DFT results

* ZB InP, magnesium substituting for indium, 1E20 defects/cc, defect charge -1, free-carrier scattering off: PBEsol (partly with r2SCAN force constants) + T-matrix and Boltzmann transport (remark: the same calculation in r2SCAN missed its lab check on dopants that give free carriers; the defect's scattering is probably a little low; the change in the bonds probably reaches beyond the atoms calculated) mean phonon relaxation rate due to defect scattering at 0.5 THz 0.055 ns⁻¹, mean phonon relaxation rate due to defect scattering at 1 THz 1.0 ns⁻¹, mean phonon relaxation rate due to defect scattering at 1.5 THz 9.1 ns⁻¹, mean phonon relaxation rate due to defect scattering at 2 THz 37 ns⁻¹, mean phonon relaxation rate due to defect scattering at 3 THz 120 ns⁻¹
* cubic diamond (C), ruthenium at a substitutional site: r2SCAN meta-GGA Bader charge of the Ru atom in charge state +1 0.85 e, Bader charge of the Ru atom in charge state 0 0.63 e, Bader charge of the Ru atom in charge state -1 0.54 e
* an O vacancy near the interface of amorphous Al2O3 on amorphous InGaZn4O7, 0.7 Å into the amorphous Al2O3 from interface 1: r2SCAN meta-GGA (remark: one site in one model; one charge is only metastable; includes a wider rearrangement of the stack; the same calculation in HSE06 missed its lab check) +1/0 trap level above the valence band edge of amorphous InGaZn₄O₇ 1.56 eV
* monoclinic HfO₂(010) sandwiched between TiN(001) electrodes with an excess of 7.5 O atoms/nm², Hf atom (bonded to 1 F at 2.02 Å and 5 O at 2.02 to 2.19 Å; bonded to the added F; 3.1 Å into the monoclinic HfO2(010) from the electrode's outer plane) at F on O's site (1.6 Å into the monoclinic HfO2(010) from the electrode's outer plane) in a stack: r2SCAN ΔSCF (remark: atoms' shifts narrowly missed their lab check; one small model of the interface; the frozen core made Hf's shifts 21% too large in test molecules) Hf 4f chemical shift relative to the same atom in the absence of the defect 0.45 eV
* ZnInGaO₄ (No. 160), iron substituting for indium, ordered host lattice, charge-neutral defect with 5 unpaired electron spins, N_defect = 1 x 10^20 cm^-3: PBEsol (partly with r2SCAN force constants) + T-matrix and Boltzmann transport (remark: the same calculation in r2SCAN missed its lab check; leaves out scattering by the defect's spin or reorientation; the real, disordered material conducts heat much less well) mean phonon-defect scattering rate at 0.5 THz (force-constant perturbation only) 0.0045 ns⁻¹, mean phonon-defect scattering rate at 1 THz (force-constant perturbation only) 0.069 ns⁻¹, mean phonon-defect scattering rate at 1.5 THz (force-constant perturbation only) 0.35 ns⁻¹, mean phonon-defect scattering rate at 2 THz (force-constant perturbation only) 1.8 ns⁻¹, mean phonon-defect scattering rate at 3 THz (force-constant perturbation only) 18 ns⁻¹, mean phonon-defect scattering rate at 4 THz (force-constant perturbation only) 36 ns⁻¹
* acid dissociation [Ni(C₆H₆O₇)(H₂O)₃] ⇌ [Ni(C₆H₅O₇)(H₂O)₃]⁻ + H⁺ in water, ligand, in any protonation state: citrate: r2SCAN-D4/SMD//B3LYP-D4 with no outer waters and a literature proton hydration energy (remark: the same calculation in ωB97M-V/SMD missed its lab check; the method's mean absolute error on like measurements is 4.0 log units) pKa value at 25 °C 3.1
* gaseous CF3CH=CHCF3, name: (E)-1,1,1,4,4,4-hexafluoro-2-butene: binary-encounter-Bethe (BEB) theory on Hartree-Fock orbitals with an ωB97M-V threshold (remark: not checked against measurements) total ionization cross section at an incident electron energy of 100 eV 11.4 Å², total ionization cross section at an incident electron energy of 200 eV 10.6 Å², total ionization cross section at an incident electron energy of 500 eV 7.04 Å², total ionization cross section at an incident electron energy of 1000 eV 4.50 Å²
* RP-structured Sr₅Ti₄O₁₃, (001) film at -3% biaxial strain, space group Ccce: r2SCAN+rVV10 (remark: not checked against measurements) effective number of nearest neighbors around Ti 5.9, maximum displacement of titanium atoms from their ideal sites 0.04 Å, maximum displacement of oxygen atoms from their ideal sites 0.29 Å
* Al₀.₈₃Sc₀.₁₇N (wurtzite), In content 12.5% of cation sites, stress-free, single Al₃₄Sc₈In₆N₄₈ special quasirandom structure, lowest-barrier path found without constraints for polarization reversal in 48 formula units: HSE06 on r2SCAN+rVV10 geometries computed energy band gap (at the transition state) 3.9 eV
* gaseous Si(NH2)2, name: diamidosilicon: binary-encounter-Bethe (BEB) theory on Hartree-Fock orbitals with an ωB97M-V threshold (remark: not checked against measurements) electron-impact ionization rate constant (Maxwellian EEDF, Te = 2 eV) 4.4e-16 m³/s, electron-impact ionization rate constant (Maxwellian EEDF, Te = 3 eV) 2.8e-15 m³/s, electron-impact ionization rate constant (Maxwellian EEDF, Te = 5 eV) 1.5e-14 m³/s, electron-impact ionization rate constant (Maxwellian EEDF, Te = 10 eV) 6.7e-14 m³/s
* near-interface C dangling bond (top-layer C_Si, three C–C back bonds) in model 4 of polar-face 4H-SiC/SiO₂, 0.9 Å into the 4H-SiC from interface 1, the Si face, (0001), of 4H-SiC against SiO2, total charge 0, reaction: C-H + H′2 → C-H′ + HH′: HISS (remark: one path at one site in one model; the same calculation in HSE06 missed its lab check) ΔEIS relative to a lone neutral passivated DB and H₂ gas 0.18 eV, energy of the transition state with respect to a lone neutral passivated site and a free H₂ molecule 4.79 eV, final-state energy relative to the isolated neutral passivated site and gas-phase H₂ 0.18 eV
* wurtzite Al0.75Sc0.25N with Y on 8.33% of the cation sites, (0001) film at -1% biaxial strain, one quasi-random Al32Sc12Y4N48 cell, uniform polarization reversal through the layered hexagonal structure: r2SCAN meta-GGA (remark: the same calculation in r2SCAN+rVV10 missed its lab check; real films switch at far lower fields) Ec (intrinsic, max. path slope, forward) 29.9 MV/cm, homogeneous-switching coercive field from the path's steepest slope, backward 28.7 MV/cm